Computed values

Within r2SCAN meta-GGA, the Σ5 (740)/(810)[001] asymmetric tilt grain boundary in fcc Al is found to have a nearest-neighbor Al-Al distance (shortest) of 2.54 Å.
the Σ27 (115)[1-10] symmetric tilt grain boundary in CsCl-type RhAl was studied in r2SCAN meta-GGA, where its nearest-neighbor Al-Al distance (shortest) equals 2.60 Å, its nearest-neighbor Al-Rh distance (shortest) equals 2.40 Å and its nearest-neighbor Rh-Rh distance (shortest) equals 2.69 Å.
the Σ3 (112)[1-10] symmetric tilt grain boundary in CsCl-type RuAl was studied in r2SCAN meta-GGA, where its nearest-neighbor Al-Al distance (shortest) equals 2.72 Å, its nearest-neighbor Al-Ru distance (shortest) equals 2.53 Å and its nearest-neighbor Ru-Ru distance (shortest) equals 2.51 Å.
Within r2SCAN meta-GGA, the Σ3 (110)/(114)[1-10] asymmetric tilt grain boundary in CsCl-type IrAl is found to have a nearest-neighbor Al-Al distance (shortest) of 2.72 Å, a nearest-neighbor Al-Ir distance (shortest) of 2.46 Å and a nearest-neighbor Ir-Ir distance (shortest) of 2.84 Å.